Computed values

We ran r²SCAN+rVV10 on (NH4)4P4S8·2H2O in Pbam and found that its energy offset between the first and second valence bands is 0.00 eV.
We ran r²SCAN+rVV10 on MgHgSn$_2$As$_4$ in I-4 and found that its energy offset between the first and second valence bands is 0.00 eV.